DFT results

- strontium calcium magnesium arsenide SrCaMgAs2 (Cmc21): r2SCAN+rVV10 average on-site IFC (Sr) 63 N/m, average on-site IFC (Ca) 84 N/m, average on-site IFC (Mg) 94 N/m, average on-site IFC (As) 97 N/m
- hexagonal La2O3 (P-3m1): r2SCAN average on-site IFC (La) 202 N/m, average on-site IFC (O) 116 N/m
- sodium tantalum fluoride Na3TaF8 (C2/c): r2SCAN average on-site IFC (Na) 54 N/m, average on-site IFC (Ta) 686 N/m, average on-site IFC (F) 143 N/m
- Ba2NBr (R-3m): r2SCAN+rVV10 average on-site IFC (Ba) 75 N/m, average on-site IFC (N) 52 N/m, average on-site IFC (Br) 40 N/m
- CoSi(BO3)2 (R-3): r2SCAN+U average on-site IFC (Co) 163 N/m, average on-site IFC (Si) 466 N/m, average on-site IFC (B) 637 N/m, average on-site IFC (O) 400 N/m
- bismuth magnesium tin oxide Bi2MgSnO6 (R3): r2SCAN average on-site IFC (Bi) 184 N/m, average on-site IFC (Mg) 150 N/m, average on-site IFC (Sn) 423 N/m, average on-site IFC (O) 166 N/m
- Ag2HgSiSeS3 (Cm): r2SCAN average on-site IFC (Ag) 47 N/m, average on-site IFC (Hg) 59 N/m, average on-site IFC (Si) 260 N/m, average on-site IFC (Se) 128 N/m, average on-site IFC (S) 143 N/m
- strontium gallium aluminum sulfide SrGaAlS4 (P4/nbm): r2SCAN average on-site IFC (Sr) 58 N/m, average on-site IFC (Ga) 184 N/m, average on-site IFC (Al) 226 N/m, average on-site IFC (S) 140 N/m
- SrTiF6·2H2O (P21/c): r2SCAN average on-site IFC (Sr) 126 N/m, average on-site IFC (Ti) 506 N/m, average on-site IFC (O) 580 N/m, average on-site IFC (H) 280 N/m, average on-site IFC (F) 123 N/m
- AlTa3(PO4)6 (R3): r2SCAN average on-site IFC (Al) 292 N/m, average on-site IFC (Ta) 611 N/m, average on-site IFC (P) 1030 N/m, average on-site IFC (O) 381 N/m
- niobium cobalt gallium antimonide Nb2Co2GaSb (I-42d): r2SCAN average on-site IFC (Nb) 226 N/m, average on-site IFC (Co) 210 N/m, average on-site IFC (Ga) 149 N/m, average on-site IFC (Sb) 242 N/m
- strontium beryllium oxide SrBe3O4 (P-62c): r2SCAN average on-site IFC (Sr) 119 N/m, average on-site IFC (Be) 296 N/m, average on-site IFC (O) 282 N/m
- gallium oxide GaO (Imm2): r2SCAN average on-site IFC (Ga) 276 N/m, average on-site IFC (O) 234 N/m
- AgPdCrO4 (Imma): r2SCAN+U average on-site IFC (Ag) 90 N/m, average on-site IFC (Pd) 505 N/m, average on-site IFC (Cr) 331 N/m, average on-site IFC (O) 215 N/m
- LiBC (P63/mmc): r2SCAN average on-site IFC (Li) 64 N/m, average on-site IFC (B) 454 N/m, average on-site IFC (C) 448 N/m
- Pd20Te7 (R-3): r2SCAN average on-site IFC (Pd) 82 N/m, average on-site IFC (Te) 125 N/m
- MgGa2Te2Se2 (P1): r2SCAN+rVV10 average on-site IFC (Mg) 87 N/m, average on-site IFC (Ga) 141 N/m, average on-site IFC (Te) 114 N/m, average on-site IFC (Se) 119 N/m
- K2Cu2GeS4 (P2/c): r2SCAN average on-site IFC (K) 27 N/m, average on-site IFC (Cu) 47 N/m, average on-site IFC (Ge) 243 N/m, average on-site IFC (S) 120 N/m
- CaFeOSe (Pnma): r2SCAN average on-site IFC (Ca) 95 N/m, average on-site IFC (Fe) 162 N/m, average on-site IFC (O) 178 N/m, average on-site IFC (Se) 94 N/m
- Nb5Si3 (I4/mcm): r2SCAN average on-site IFC (Nb) 211 N/m, average on-site IFC (Si) 182 N/m
- Li2Sr6Cr2ON8 (P-1): r2SCAN average on-site IFC (Li) 85 N/m, average on-site IFC (Sr) 115 N/m, average on-site IFC (Cr) 742 N/m, average on-site IFC (O) 105 N/m, average on-site IFC (N) 219 N/m
- strontium palladium oxide SrPd3O6 (Cmmm): r2SCAN average on-site IFC (Sr) 157 N/m, average on-site IFC (Pd) 432 N/m, average on-site IFC (O) 222 N/m
- BaGa2GeSe6 (P1): r2SCAN+rVV10 average on-site IFC (Ba) 26 N/m, average on-site IFC (Ga) 165 N/m, average on-site IFC (Ge) 226 N/m, average on-site IFC (Se) 123 N/m
- Tl2CdBr4 (Pbam): r2SCAN+rVV10 average on-site IFC (Tl) 26 N/m, average on-site IFC (Cd) 68 N/m, average on-site IFC (Br) 45 N/m